Simulation summary

We ran r2SCAN+rVV10 on a substrate-free ZrO₂ film with a thickness of 4 cation layers, cut parallel to the (001) plane of the polar Pca21 crystal (polar axis [001], clean surfaces, cell relaxed in plane, unrelaxed areas, surfaces named by the polarization before relaxation) (remark: not checked against measurements; the film left that phase as it relaxed, and what it became depends on the search) and found that its lower principal in-plane strain from the bulk's lattice (positive if tensile) is -8.17 %, its higher principal in-plane strain from the bulk's lattice (positive if tensile) is 6.89 % and its energy gained by relaxing the in-plane lattice is 237.0 meV per cation.

When CF₄ on fluorinated α-Al₂O₃(0001) with 15.3 bridging F/nm² (adsorbed as the whole molecule, 0.73 per square nanometre) is calculated with r2SCAN+rVV10, the nearest nonbonded approach of adsorbate F to surface F is 2.94 Å and the maximum change in C–F bond length upon adsorption is 0.000 Å.

When a Mg-on-Al substitution in wurtzite aluminum nitride in P6₃mc (charge 0, spin 1/2, about C3v symmetry, nucleus: Al with 4 N at 1.89 to 1.90 Å, 2.87 Å from the atom with the most spin) is calculated with DD-PBE0 on HSE06 geometries, the e²qQ/h of ²⁷Al is 1.22 MHz and the spin density integrated over the atom's Voronoi cell is -0.004 electrons.

When the exchange of a solute Mo atom with a neighboring Nb vacancy in niobium in Im-3m (2.86 Å hop along (0.5, 0.5, 0.5) in fractional coordinates) is calculated with r2SCAN + a wind-force scattering model (remark: this method missed its lab check; its sign is often wrong in transition metals), the electron-wind parameter K = ρZ_wind for I ∥ jump vector, counted negative when the wind drives the atom along the electron flow is 126 μΩ-cm.

We ran r2SCAN+rVV10 on Si at the coincidence interface of Cu(111) with two sheets of graphene (one solute atom per 0.66 nm², matched at 12:13 surface cells, rotated by 16.1°, graphene strained by -1.5% and -1.5%) (remark: the same calculation in r2SCAN missed its lab check; an idealized interface, with no sites tried inside the graphene) and found that its Rice-Wang change in work of separation per solute atom, solute on the Cu fracture surface (negative if embrittling) is -0.07 eV and its change in the Griffith work of interfacial separation due to the solute (solute on the Cu fracture surface) is -0.02 J/m².

We ran LAK on r2SCAN geometries on an O atom (neighbours Ga at 1.80 Å (which has 4 O), In at 2.05 Å (6 O), In at 2.16 Å (6 O); 2.2 Å from the defect) at an O vacancy (charge +2; the missing O was bonded to 1 In and 2 Ga; nearest metals Ga at 2.3 Å, In at 2.5 Å, Ga at 2.6 Å, In at 3.1 Å and In at 3.6 Å) in amorphous 2:1:1 indium-gallium-zinc oxide (remark: such values missed their lab check; a learned potential made the glass) and found that its ¹⁷O NMR quadrupolar coupling parameter C_Q is 3.94 MHz and its electric field gradient asymmetry parameter is 0.64.

When a Ge dangling bond, two Ge and one Si backbonds, near the SiO₂/Si₀.₂₅Ge₀.₇₅(001) interface with relaxed Si₀.₂₅Ge₀.₇₅ (0.5 Å into the Si0.25Ge0.75 from interface 2, total charge 0, reaction: Ge-H → bare Ge + H in a nearby bond) is calculated with r2SCAN + transition-state theory with a kT/h prefactor (remark: one path at one site in one model; the products have a lower arrangement; the same calculation in HSE06 missed its lab check), the log10 of the ZPE-corrected reverse rate constant in s⁻¹ at 125 °C is 4.3 and the log10 of the ZPE-corrected reverse rate constant in s⁻¹ at 400 °C is 8.1.

When the gas-phase dissociation SH(OEt) → SH + OEt is calculated with ωB97M-V//ωB97X-D3(BJ) (remark: not checked against measurements; a structure keeps a stray imaginary mode), the bond dissociation energy at 0 K is 2.53 eV.

We ran optB88-vdW//rev-vdW-DF2 on the reaction SiH₂CH₃* → CH₃* + SiH₂* on Si-terminated IrSi(011) (axes b < a < c) (remark: the same calculation in rev-vdW-DF2 missed its lab check) and found that its activation barrier relative to the adsorbed reactant is 0.93 eV.

We ran r2SCAN with semicore states on a Zn atom (bonded to 4 O at 1.89 to 2.04 Å) in low-density non-crystalline InGaZnO₄ (mass density 5.53 g/cm³) (no defects, quench #6) (remark: such values missed their lab check; a learned potential made the glass) and found that its zinc-67 quadrupolar coupling C_Q is -29.6 MHz.

When gaseous RhOF (name: fluorooxorhodium) is calculated with PBE0-D3(BJ)//ωB97X-D3(BJ) (remark: not checked against measurements), the vertical IP is 10.58 eV, the IE_ad is 10.22 eV, the vertical EA is 2.57 eV, the EA (adiabatic) is 2.68 eV and the vertical photodetachment energy of the anion is 2.87 eV.

When the added Al atom (originally bonded to 5 F) carrying 1 hfac (the surface has 1 F fewer) on α-AlF₃(01-12) plus one AlF₃ unit (simulation cell with a 1.92 nm² cross-section parallel to the surface) is calculated with r2SCAN+rVV10 (remark: a state may be metastable), the Bader net atomic charge (NAC) of Al is 2.62 e, the summed ligand Bader charge is -0.86 e, the Δz of the Al atom (positive outward) is 0.55 Å, the length of the shortest bond between Al and a surface atom is 1.73 Å and the no. of Al-surface bonds left is 2.

When an Y-on-Ga substitution in wurtzite gallium nitride (charge state 0, defect concentration 1×10²⁰ cm⁻³, orientational average) is calculated with HSE06 (partly with r2SCAN force constants) + T-matrix and Boltzmann transport (remark: the same calculation in r2SCAN missed its lab check; from a small supercell, whose images affect the defect strongly), the phonon thermal conductivity at 300 K with the defect's mass mismatch but unchanged force constants is 215 W/m-K and the phonon thermal conductivity at 300 K with defect-induced force-constant changes but no mass difference is 134 W/m-K.

When P3 Ti4 in I-43d is calculated with optB88-vdW//rev-vdW-DF2 (remark: not checked against measurements), the formation enthalpy at 298 K including harmonic vibrational contributions, with solid Ti and black phosphorus as reference states is -1.177 eV atom⁻¹.

We ran r²SCAN on Cu_Al-V_Al pair in Al1 Cu1 in C2/m (β = 125°) (remark: not checked against measurements; its lowest form is Cu vacancy plus 2 × Cu on Al's site; a lower path may exist) and found that its ΔV_m along a is 6.3 Å3, its attempt frequency for hops along the a axis (Vineyard theory) is 5.1 THz and its magnitude of the imaginary frequency at the saddle point for migration along a is 3.0 THz.

When a Ga dangling bond (backed by three N) with Si in place of the Ga near the interface of Si3N4 on the polar faces of GaN (0.6 Å deep in GaN, interface 1, Ga-face (0001) GaN/Si₃N₄) is calculated with HSE06 (remark: one site in one model), the net spin magnetic moment in charge state 0 is 0.00 μ_B, the shortest bond distance from the Si atom, to a neighbouring N, charge state 0 is 1.857 Å and the partial charge of the silicon atom from intrinsic atomic orbitals, charge state 0 is 0.79 e.